Simulation summary

Compound, Space group, Case, experiment, Theory, Remark, Result
WBO4, No. 88, -, -, r2SCAN+U, -, average volume per atom 7.9 Å^3/atom
DyTaN2S, P3m1, -, -, r2SCAN with independent particles and G0W0's gap, -, polarization-dependent absorption edge shift 0.11 eV; electronic contribution to the relative permittivity at the independent-particle level 8.07; theoretical maximum solar cell efficiency for a film 500 nm thick 7.4 %; optical absorption coefficient α at 589 nm 0.00 per μm
Rb2TaSbO6, No. 225, temperature: 300, -, Boltzmann equation in r2SCAN, -, orientation-averaged phonon thermal conductivity at 300 K from r²SCAN Boltzmann transport calculations 15.39 W/m-K; lowest directional κL at 300 K (r2SCAN) 15.4 W/m-K; ratio of largest to smallest principal lattice thermal conductivity at 300 K from the phonon Boltzmann equation at the r²SCAN level 1.00; r2SCAN Boltzmann-equation mean phonon linewidth relative to frequency at 300 K 1.13 %; wave-like tunneling fraction of the lattice thermal conductivity at 300 K from the Boltzmann transport equation with r2SCAN 2.33 %
Sc2RhN, No. 99, -, -, DFT-PBEsol, -, net magnetic moment μ 0.00 μ_B/atom
Sc6Fe16Ga7Sb, No. 139, -, -, DFT (r2SCAN), -, average volume per atom 15.1 Å^3/atom
Li2BaGeTe4, No. 121, -, -, r2SCAN+rVV10, -, volumetric mass density 4.81 g/cc; cohesion energy 3.46 eV atom⁻¹
ZnSnN2, No. 26, -, -, "HSE06 with spin-orbit coupling where it matters, at 300 K", -, n-type DOS effective mass md* at the HSE06 level 0.12 mₑ
HfCoAl2, Cmcm, -, -, DFT (r2SCAN), -, net magnetic moment μ 0.00 μ_B/atom
SrCa6Pd3O12, No. 13, -, -, DFT (r2SCAN), -, shear modulus G 56 GPa; Young modulus 146 GPa
Hf2TiSiO8, No. 82, -, -, DFT (r2SCAN), -, E_form -3.47 eV atom⁻¹
Ba2HgO4, No. 139, -, -, DFT (r2SCAN), -, E_form -1.76 eV atom⁻¹
Ca3VO4, No. 139, -, -, r2SCAN+U, -, average volume per atom 12.8 Å^3/atom
Zr6RuOs2, I4/mcm, -, -, "r2SCAN, with independent particles", -, film extinction coefficient at 365 nm 2.94; film refractive index at 365 nm 2.95
Li13Mg3Pd5Ge5Te3, R3m, -, -, r2SCAN+rVV10, -, photon-energy span of the optically clear window above the lowest-lying plasmon mode 0.00 eV; width of the hyperbolic energy window 0.19 eV; chroma √(a*² + b*²) 41; lightness index L* 46; CIELAB a* 39; CIELAB b* -11
Cu2Ga2Te3Se, No. 5, -, -, r2SCAN+rVV10, -, highest principal lattice thermal conductivity (LTC) at 300 K from an r2SCAN phonon BTE calculation 10.37 W/m-K
IrP2, No. 15, -, -, evGW0 from r2SCAN, -, minimum direct band gap (evGW0) 1.72 eV
Fe3Cu, No. 225, (331) surface, -, DFT (r2SCAN), -, surface formation energy 2.27 J/m²
HgGa4As4Te, P1, -, -, r2SCAN+rVV10, -, volumetric mass density 6.11 g/cc; formation energy with respect to competing phases 52 meV per atom; cohesion energy 3.09 eV atom⁻¹
Cs4Cu2BiP, No. 38, temperature: 300, -, Boltzmann equation in the hybrid HSE06, -, "mean relative phonon linewidth at 300 K (BTE, HSE06) 6.40 %"
CaAlB3O7, No. 156, -, -, DFT (r2SCAN), -, high-frequency dielectric constant 3.08; lowest zone-centre optical mode frequency -70 cm⁻¹; highest phonon frequency at Γ with the non-analytical term correction 1445 cm⁻¹
RbKAs, No. 166, -, -, DFT (r2SCAN), -, incompressibility 17 GPa
NaCdCl3, No. 62, temperature: 300, -, "Boltzmann equation in PET-MAD, on a structure that the potential relaxed and DFT didn't", -, "avg. phonon linewidth/frequency (300 K, BTE, ML potential) 18.80 %"
Mg4SnAs2Se3, No. 119, -, -, DFT (r2SCAN), -, volumetric mass density 3.74 g/cc; formation energy with respect to competing phases 13 meV per atom; cohesion energy 3.38 eV atom⁻¹
MgSi5C5, P3m1, -, -, "HSE06 with spin-orbit coupling where it matters, at 300 K", -, valence-band DOS effective mass md* from HSE06 1.69 mₑ
UNi3, No. 194, -, -, DFT (r2SCAN), -, E_form -0.19 eV atom⁻¹
ullmannite-type IrSbS, -, -, "density 10.5 g/cm³ (tolovkite, calculated from X-ray cell)", r2SCAN+D4, -, volumetric mass density 10.37 g/cc; formation energy with respect to competing phases -119 meV per atom
La5BiTe4, I4/mmm, -, -, "Ziman's formula (on r2SCAN's electron-phonon coupling, with PBEsol's spin-orbit correction)", -, "temperature coefficient of the phonon-limited resistivity at 300 K (r2SCAN, with any spin-orbit correction) 0.342 % per K"
BaCeN2, No. 166, -, -, DFT (r2SCAN), -, volumetric mass density 6.77 g/cc; formation energy with respect to competing phases 36 meV per atom; cohesion energy 5.14 eV atom⁻¹
SrThRu8P24, No. 200, -, -, DFT (r2SCAN), -, E_form -0.73 eV atom⁻¹
Nd2MnTe7, No. 63, -, -, r2SCAN+rVV10, 4f moments left out, maximum local magnetic moment 4.20 Bohr magnetons; magnetisation μ0M 0.00 T; abs(P(EF)) 0.00 %; ferromagnetic stabilization energy relative to the lowest competing magnetic order -377 meV per magnetic atom
Sc7Ti2TaN10, P2/m, (301) surface, -, DFT (r2SCAN), -, work function 2.27 eV
CuCoSe2S2, No. 14, -, -, DFT (r2SCAN), the magnetic order is undecided, maximum local magnetic moment 0.67 Bohr magnetons; magnetisation μ0M 0.04 T; abs(P(EF)) 51 %; ferromagnetic stabilization energy relative to the lowest competing magnetic order 2 meV per magnetic atom